{"formula": "La2O2Te", "sg": "I4/mmm", "xc": "r²SCAN+D4", "unit cell dimension a [Å]": 4.120, "lattice parameter c [Å]": 13.095, "measured": "a = 4.12, c = 13.1 Å (tetragonal)"}